Crystal & Case & Theory & Remark & Shortest S-O distance from the solute [Å] & Shortest S-Ir distance from the solute [Å] & Bader charge of the S solute [e] & Voronoi volume of the S solute [Å³] \\
\hline
S at the Ir(111)/α-quartz SiO2(0001) coincidence interface with O-terminated SiO2 & optimal segregation site, A = 0.83 nm² per solute, coincidence lattice of 13:4 surface meshes, azimuthal rotation 13.9°, SiO2 strained by -0.4% and -0.4% & DFT (r2SCAN) & an idealized interface, with no sites tried inside the SiO2; the partner has distorted & 1.61 & 2.19 & 0.57 & 12.7 \\